According to r2SCAN meta-GGA, Zr6VIr5 in Cmmm has a modulus of the V atomic spin moment with SO coupling of 0.84 μB.
According to r2SCAN meta-GGA, Cs<sub>3</sub>Pu<sub>2</sub>O<sub>7</sub> in I4/mmm, tetragonal has a modulus of the Pu atomic spin moment with SO coupling of 2.23 μB.
At the r²SCAN+rVV10 level, TiMoBi in Cmcm, orthorhombic shows a modulus of the Ti atomic spin moment with SO coupling of 0.18 μB and a net spin magnetic moment including spin–orbit interaction of 0.23 μB per formula unit.
At the r²SCAN+U level, BaVWO<sub>6</sub> in C2, monoclinic shows a modulus of the V atomic spin moment with SO coupling of 0.80 μB and a net spin magnetic moment including spin–orbit interaction of 1.00 μB per formula unit.
According to r2SCAN meta-GGA, GaRuSbO6 in P42nm has a modulus of the Ru atomic spin moment with SO coupling of 1.13 μB.
At the r2SCAN meta-GGA level, YbMnCoGe2 in I-4m2 shows a modulus of the Mn atomic spin moment with SO coupling of 3.29 μB, a modulus of the Co atomic spin moment with SO coupling of 0.93 μB and a net spin magnetic moment including spin–orbit interaction of 2.41 μB per formula unit.
At the r²SCAN+rVV10 level, RbLiNp<sub>2</sub>Se<sub>4</sub> in Cmcm, orthorhombic shows a modulus of the Np atomic spin moment with SO coupling of 3.57 μB.
According to r2SCAN meta-GGA, KFeNp<sub>2</sub>S<sub>4</sub> in Cmcm, orthorhombic has a modulus of the Fe atomic spin moment with SO coupling of 2.89 μB and a modulus of the Np atomic spin moment with SO coupling of 3.45 μB.
At the r2SCAN meta-GGA level, Ti2Sn in I4/mmm shows a modulus of the Ti atomic spin moment with SO coupling of 0.58 μB.
At the r²SCAN+U level, LiNiSnO<sub>4</sub> in Imma, orthorhombic shows a modulus of the Ni atomic spin moment with SO coupling of 1.01 μB and a net spin magnetic moment including spin–orbit interaction of 1.00 μB per formula unit.
According to r²SCAN+rVV10, Y2ScTe2 in P4/mbm has a modulus of the Sc atomic spin moment with SO coupling of 0.54 μB.
At the r²SCAN+rVV10 level, Cs2TaI4Br2 in C2/m shows a modulus of the Ta atomic spin moment with SO coupling of 0.56 μB.
At the r²SCAN+rVV10 level, rhombohedral rubidium protactinium uranium sulfide Rb3Pa3US8 in #166 shows a modulus of the Pa atomic spin moment with SO coupling of 1.03 μB, a modulus of the U atomic spin moment with SO coupling of 2.32 μB and a net spin magnetic moment including spin–orbit interaction of 7.67 μB per formula unit.
At the r2SCAN meta-GGA level, FrRhF<sub>6</sub> in R-3, rhombohedral shows a modulus of the Rh atomic spin moment with SO coupling of 1.01 μB.
At the r²SCAN+rVV10 level, Rb2CaNpTe4 in P2/m shows a modulus of the Np atomic spin moment with SO coupling of 3.11 μB.
At the r2SCAN meta-GGA level, GdBiO3 in Cm shows a modulus of the Gd atomic spin moment with SO coupling of 6.81 μB.
At the r2SCAN meta-GGA level, RhPdPt<sub>2</sub> in P4/mmm, tetragonal shows a modulus of the Rh atomic spin moment with SO coupling of 0.93 μB, a modulus of the Pd atomic spin moment with SO coupling of 0.25 μB, a modulus of the Pt atomic spin moment with SO coupling of 0.32 μB and a net spin magnetic moment including spin–orbit interaction of 1.76 μB per formula unit.
At the r²SCAN+rVV10 level, MnVTe<sub>3</sub> in P2<sub>1</sub>/m, monoclinic shows a modulus of the Mn atomic spin moment with SO coupling of 4.01 μB, a modulus of the V atomic spin moment with SO coupling of 2.19 μB, a modulus of the Te atomic spin moment with SO coupling of 0.16 μB and a net spin magnetic moment including spin–orbit interaction of 6.06 μB per formula unit.
According to r2SCAN meta-GGA, Sr<sub>6</sub>PuO<sub>8</sub> in Fm-3m, cubic has a modulus of the Pu atomic spin moment with SO coupling of 3.38 μB.
At the r2SCAN meta-GGA level, NiPd<sub>4</sub>Pt<sub>3</sub> in I4/mmm, tetragonal shows a modulus of the Ni atomic spin moment with SO coupling of 1.21 μB, a modulus of the Pd atomic spin moment with SO coupling of 0.21 μB and a net spin magnetic moment including spin–orbit interaction of 2.44 μB per formula unit.
At the r2SCAN meta-GGA level, Fr<sub>2</sub>YbF<sub>6</sub> in P-62m, hexagonal shows a modulus of the Yb atomic spin moment with SO coupling of 1.10 μB.
At the r²SCAN+U level, Sr3FeSn2O9 in P-3m1 shows a modulus of the Fe atomic spin moment with SO coupling of 3.58 μB and a net spin magnetic moment including spin–orbit interaction of 4.00 μB per formula unit.
According to r²SCAN+rVV10, Li<sub>2</sub>TlReCl<sub>8</sub> in P-1, triclinic has a modulus of the Tl atomic spin moment with SO coupling of 0.17 μB, a modulus of the Re atomic spin moment with SO coupling of 1.53 μB and a net spin magnetic moment including spin–orbit interaction of 1.94 μB per formula unit.
According to r²SCAN+rVV10, Cs<sub>2</sub>OsCl<sub>6</sub> (cesium hexachloroosmate) in I4/mmm, tetragonal has a modulus of the Os atomic spin moment with SO coupling of 1.12 μB.